rutile SnO2 (space group P42/mnm), Ru on Sn's site, net spin 3 μB at charge +1 and 2 μB at charge 0 by HISS (remark: this method missed its lab check) -> E(+1/0) - E_VBM 1.68 eV, E_CBM - E(+1/0) 2.37 eV
α-Ga2O3:F (R-3c) with F_O on 2.08% of O sites, 1.3×10²¹ cm⁻³, periodic array of neutral dopants, at the undoped r2SCAN lattice, no spin-orbit coupling by TASK on r²SCAN geometries (remark: not checked against measurements) -> electron Fermi energy (E_F − E_c) from the unperturbed host band structure at the same carrier concentration 1.208 eV, Fermi-level DOS of the undoped crystal in the rigid-band approximation (RBA) at the same electron density n 2e+21 per eV per cm³
diamond-cubic Ge (space group Fd-3m), Hg on Ge's site, at the measured lattice, charge -1, spin 1/2, about Cs symmetry, nucleus: Ge with 3 Ge at 2.42 to 2.43 Å and 1 Hg at 2.50 Å, 4.13 Å from the atom with the most spin by r²SCAN on HSE06 geometries (remark: probably depends on the cell's size; sensitive to the k-mesh) -> ∫(ρ↑ − ρ↓) dV over the atom's Voronoi cell 0.003 electrons
regular homopolar Ge-Ge bond near the GeO2/Ge(001) interface, 1.1 Å into the Ge from interface 1, total charge 0, reaction: Ge-Ge + HCl → Ge-Cl + H-Ge by r²SCAN+rVV10 + transition-state theory with a kT/h prefactor (remark: one path at one site in one model; may include a change elsewhere in the stack; an end point may not be fully relaxed; the path dips below its end; not checked against measurements) -> common logarithm of the zero-point-corrected back-reaction rate in s⁻¹ at 125 °C 7.2, common logarithm of the zero-point-corrected back-reaction rate in s⁻¹ at 400 °C 9.8